Crystal, Symmetry, Case, Theory, CQ(¹⁴N) [MHz], Integrated spin magnetization in the atom's Voronoi volume [electrons]
wurtzite AlN, P63mc, "Ca on Al's site next to Zr on Al's site, charge +1, spin 1/2, about C1 symmetry, nucleus: N with 4 Al at 1.85 to 1.91 Å, 2.78 Å from the atom with the most spin", r2SCAN on HSE06 geometries, 0.09, 0.057